Compound; Space group; Case; Method; Remark; Result
Fe2AlSb; P-3m1, #164; -; r2SCAN+rVV10; -; volume 16.9 Å³ per atom
NaCdBi; F-43m, #216; (110) slab; r2SCAN+rVV10; -; work function 3.70 eV
ZrSi6; Pmma, #51; -; r2SCAN; -; volume 17.9 Å³ per atom
Ti4Cr2InSn; P-4m2, #115; -; r2SCAN; -; energy of formation -0.22 eV per atom
AgNbO4; Immm; -; r2SCAN; -; calculated band gap 0.00 eV
TlPd2TiO5; Pmmm, #47; -; r2SCAN; the magnetic order is undecided; net moment 0.00 μB per atom
Sr4Mn3O9; P321, #150; -; r2SCAN+U; -; energy of formation -2.67 eV per atom
FeTi(BO3)2; R-3, #148; -; r2SCAN+U; -; energy of formation -2.57 eV per atom